crystal  symmetry  method  remark  energy relative to the composition-weighted average of La2Ni4AuSb3 and La2Ni4AgSb3 in their P-4m2 forms [meV atom⁻¹]
tetragonal Ag1 Au1 La4 Ni8 Sb6  I-42m, no. 121  r²SCAN-L  doubtful: it includes the strain energy of another functional's geometry  -0.567